A-type La2O3, (H_i + Zr_La) complex, charge 0, on the O site with 4 La at 2.37 to 2.45 Å, atom: Zr with 6 O at 2.10 to 2.20 Å, part of the defect by r2SCAN ΔSCF (remark: such values missed their lab check, which had only other elements) → core-level Zr 3d binding-energy shift (relative to Zr on La's site at charge +1) -0.17 eV, initial-state part of the Zr 3d shift (relative to Zr on La's site at charge +1) -0.25 eV, final-state (screening) part of the Zr 3d shift (relative to Zr on La's site at charge +1) 0.08 eV
a-ZrO2-coated a-Al2O3, Zr atom (bonded to 5 O at 2.01 to 2.12 Å; 3.6 Å from the defect's centre; 0.8 Å into the amorphous ZrO2 from the interface) at an O vacancy (charge +2; 4.1 Å into the amorphous ZrO2 from the interface) in a stack by PBEsol ΔSCF on HSE06 geometries (remark: atoms' shifts narrowly missed their lab check; one small model of the interface; includes a wider rearrangement of the stack) → core-level Zr 3d binding-energy shift (relative to the same atom without the defect) 0.59 eV, initial-state part of the Zr 3d shift (relative to the same atom without the defect) 0.67 eV, final-state (screening) part of the Zr 3d shift (relative to the same atom without the defect) -0.08 eV
orthorhombic Hf0.5Zr0.5O2(100) on amorphous SiO2, Zr atom (bonded to 6 O at 2.04 to 2.30 Å and 1 Si at 2.76 Å; 2.1 Å from the defect's centre; 1.3 Å into the orthorhombic Hf0.5Zr0.5O2 from the interface) at an O vacancy (charge -2; 0.4 Å into the orthorhombic Hf0.5Zr0.5O2 from the interface) in a stack by PBEsol ΔSCF on HSE06 geometries (remark: atoms' shifts narrowly missed their lab check; one small model of the interface; the alloy is an ordered stand-in) → core-level Zr 3d binding-energy shift (relative to the same atom without the defect) -1.69 eV, initial-state part of the Zr 3d shift (relative to the same atom without the defect) -1.14 eV, final-state (screening) part of the Zr 3d shift (relative to the same atom without the defect) -0.55 eV
wurtzite AlN [P63mc], Zr on Al's site next to interstitial H, charge 0, atom: Zr with 1 H at 1.86 Å and 5 N at 2.05 to 2.92 Å, part of the defect by r2SCAN ΔSCF (remark: such values missed their lab check, which had only other elements) → core-level Zr 3d binding-energy shift (relative to Zr on Al's site at charge +1) -0.87 eV, initial-state part of the Zr 3d shift (relative to Zr on Al's site at charge +1) -0.82 eV, final-state (screening) part of the Zr 3d shift (relative to Zr on Al's site at charge +1) -0.05 eV
Si(001)/SiO2/Hf0.5Zr0.5O2 stack, Zr atom (bonded to 6 O at 1.98 to 2.21 Å; 4.4 Å from the defect's centre; 4.9 Å into the amorphous Hf0.5Zr0.5O2 from the SiO2/Hf0.5Zr0.5O2 interface nearest the channel's upper face) at interstitial H (charge +1; 4.9 Å into the amorphous Hf0.5Zr0.5O2 from the SiO2/Hf0.5Zr0.5O2 interface nearest the channel's upper face) in a stack by HSE06 ΔSCF (remark: atoms' shifts narrowly missed their lab check; one small model of the interface; without the defect, a final state kept from drawing electrons into an empty level; a final state kept from drawing electrons into an empty level) → core-level Zr 3d binding-energy shift (relative to the same atom without the defect) 0.07 eV
bixbyite In2O3 [Ia-3], (Zr_In + Al_In) complex, charge +1, on the In site with 6 O at 2.18 Å and the In site with 6 O at 2.13 to 2.23 Å, atom: Zr with 6 O at 2.07 to 2.21 Å, part of the defect by PBEsol ΔSCF on r2SCAN geometries (remark: such values missed their lab check, which had only other elements) → core-level Zr 3d binding-energy shift (relative to Zr on In's site at charge +1) -0.01 eV
cubic Y2O3 [Ia-3], Zr on Y's site next to a vacancy of O, charge +1, on the Y site with 6 O at 2.25 to 2.33 Å, atom: Zr with 5 O at 2.08 to 2.22 Å, part of the defect by r2SCAN ΔSCF (remark: such values missed their lab check, which had only other elements) → core-level Zr 3d binding-energy shift (relative to Zr on Y's site at charge +1) -1.08 eV, initial-state part of the Zr 3d shift (relative to Zr on Y's site at charge +1) -0.37 eV, final-state (screening) part of the Zr 3d shift (relative to Zr on Y's site at charge +1) -0.71 eV
monoclinic HfO2 [P2_1/c], (Zr_Hf + Sc_Hf) complex, charge -1, atom: Zr with 7 O at 2.02 to 2.28 Å, part of the defect by PBEsol ΔSCF on r2SCAN geometries (remark: such values missed their lab check, which had only other elements) → core-level Zr 3d binding-energy shift (relative to Zr on Hf's site at charge 0) -0.26 eV
alpha-Al2O3, (Zr_Al + F_O) complex, charge -2, atom: Zr with 5 O at 2.10 to 2.47 Å, 1 F at 2.20 Å and 1 Al at 2.60 Å, part of the defect by r2SCAN ΔSCF (remark: such values missed their lab check, which had only other elements) → core-level Zr 3d binding-energy shift (relative to Zr on Al's site at charge +1) -4.87 eV, initial-state part of the Zr 3d shift (relative to Zr on Al's site at charge +1) -4.16 eV, final-state (screening) part of the Zr 3d shift (relative to Zr on Al's site at charge +1) -0.71 eV
monoclinic ZrO2 [P21/c], Rh on Zr's site, charge -3, atom: Zr with 7 O at 2.07 to 2.32 Å and 1 Rh at 2.72 Å, 2.7 Å from the defect by PBEsol ΔSCF on r2SCAN geometries (remark: such values missed their lab check, which had only other elements) → core-level Zr 3d binding-energy shift (relative to the perfect crystal) -0.99 eV
beta-Ga2O3 [C2/m], Ca on Ga's site next to Zr on Ga's site, charge 0, on the Ga site with 6 O at 1.94 to 2.07 Å, atom: Zr with 6 O at 1.96 to 2.19 Å, part of the defect by PBEsol ΔSCF on r2SCAN geometries (remark: such values missed their lab check, which had only other elements) → core-level Zr 3d binding-energy shift (relative to Zr on Ga's site at charge +1) -0.60 eV